Computed values

r2SCAN+rVV10 predicts that a free-standing Hf₀.₅Zr₀.₅O₂ slab (parent phase: polar orthorhombic Pca21, orientation: (101), cation layers: 8) (polar axis c, Hf and Zr in alternate planes, with 2 H2O taken up on each face per 37 Å² cell) (remark: not checked against measurements; includes the effect of the field from its faces' net charge; it may have no barrier to the lower form; only metastable) has an excess stress per face perpendicular to the cell's 5.04 Å edge (positive if tensile) of 1.04 N/m and a magnitude of the shear excess stress per face along the cell's 5.04 Å edge of 0.47 N/m.